Computed values

PBEsol run on AuIn4Sb (space group R-3m), (11-20) surface plane, 6.9 Å film finished: density of states N(E) averaged over approximately EF ± 0.2 eV = 0.448 states/eV per atom
rev-vdW-DF2 run on Sb6SeS5 (space group P1) finished: mean nearest-neighbour (NN) distance of sulfur for a coordination number of 2 = 2.579 angstrom
DSH run on δ′-strontium metasilicate finished: computed largest spacing between adjacent energy levels near the Fermi level = 8.652 eV, computed HOMO-LUMO gap = 8.652 eV
HSE06 run on Cu2HgGeS3Te (space group Cm), (010) surface plane, 11.9 Å film finished: avg. NN distance rNN = 2.316 angstrom, height difference between the highest and lowest nuclei in the film = 11.77 angstrom, smallest interatomic separation = 2.140 angstrom
PBEsol run on zinc metasilicate (space group Ibam), Si-site Sn, 25% Sn finished: unit-cell edge length a = 9.489 angstrom, lattice constant b = 11.13 angstrom, c-axis lattice parameter = 5.497 angstrom, ⟨dNN⟩ (dopant site, 4-fold coordination) = 1.939 angstrom, ΔV/V (per-atom volumes) = 3.662 %
HISS run on RuPdGa2, (110) film, about 9 Å thick, with In for the outermost Ga finished: density of states N(E) averaged over approximately EF ± 0.2 eV = 0.264 states/eV per atom
AM05 run on CdHgTe2 (space group P3m1), Hg-site Au (site 2 of 2), 1 in 8 (remark: doubtful: it includes the strain energy of another functional's geometry) finished: ΔE_sub = 0.68 eV
PBEsol run on beta-molybdenum diboride (space group R-3m), Mo-site W, 1 in 8 finished: ΔE_sub = 0.26 eV
r2SCAN run on La2Ir4Ge3Si (space group C222), Ge-site Ga (4-fold site), 1 in 9 finished: unit-cell edge length a = 6.028 angstrom, lattice constant b = 6.021 angstrom, c-axis lattice parameter = 10.18 angstrom, ⟨dNN⟩ (dopant site, 4-fold coordination) = 2.493 angstrom, ΔV/V (per-atom volumes) = 0.002 %
r2SCAN run on Ca3RhSn3 (space group C2/m) finished: volume per atom = 26.8 Å^3/atom
HISS run on Ti6N (space group P-31m), neutral missing N atom, 28-atom cell finished: density of states N(E) averaged over approximately EF ± 0.4 eV = 0.435 states/eV per atom
r²SCAN+SOC run on Pd3Sb2S2 (space group I213), neutral B interstitial, 28-atom cell (remark: doubtful: the cells may differ in a second way, such as a distortion that only some of them made, so their differences needn't come from the stated change) finished: density of states N(E) averaged over approximately EF ± 0.4 eV = 0.335 states/eV per atom
r2SCAN run on BiSbTe2Se, neutral Te-on-Se antisite (next to 3 Sb) in a sheet, 20-atom cell, from the pure elements finished: energy of formation = 0.13 eV
r2SCAN run on SnGe3Se8 (space group C2), Se-site P (site 4 of 4), 1 in 24 finished: computed largest spacing between adjacent energy levels near the Fermi level = 0.872 eV, computed HOMO-LUMO gap = 0.837 eV
LDA run on Sc8As3SeS4 (space group R-3m), S-site I (site 1 of 2), 1 in 8 finished: density of states N(E) averaged over approximately EF ± 0.4 eV = 0.490 states/eV per atom
HSE06 run on Ti2WRu (space group P4/mmm), neutral W vacancy, 32-atom cell, from the pure elements (remark: doubtful: it includes the strain energy of another functional's geometry) finished: energy of formation = 2.77 eV